Crystal & Symmetry & Case & Functional & Remark & Result \\
\hline
α-Al$_{2}$O$_{3}$ & R$\bar{3}$c, no. 167 & arsenic substituting for aluminum (As$_\text{Al}$), neutral, defect concentration 1 × 10²⁰ cm⁻³ & r2SCAN + T-matrix and Boltzmann transport & this method missed its lab check & average inverse relaxation time for phonon-defect scattering at 2 THz (mass term only) 0.26 ns⁻¹; average inverse relaxation time for phonon-defect scattering at 3 THz (mass term only) 1.8 ns⁻¹; average inverse relaxation time for phonon-defect scattering at 4 THz (mass term only) 9.2 ns⁻¹; average inverse relaxation time for phonon-defect scattering at 6 THz (mass term only) 160 ns⁻¹; average inverse relaxation time for phonon-defect scattering at 8 THz (mass term only) 88 ns⁻¹; average inverse relaxation time for phonon-defect scattering at 12 THz (mass term only) 40 ns⁻¹ \\
one Pt atom on a free-standing trigonal-prismatic (1H) MoSe$_{2}$ monolayer with two adjacent Se top-bottom pairs missing & - & - & rev-vdW-DF2 on r2SCAN+rVV10 geometries & the same calculation in r2SCAN+rVV10 missed its lab check & binding energy at the most stable site, relative to the free atom (positive = bound) 5.54 eV; energy at the penetration transition state, referenced to the free atom -5.40 eV; energy at the most stable site relative to an adatom on the pristine sheet -2.59 eV; energy change from an adatom on the pristine sheet to the transition state for crossing the sheet -2.45 eV \\